DFT results

KNbS2 (P6_3/mmc, No. 194) | HSE06@PBE | theoretical Eg 1.27 eV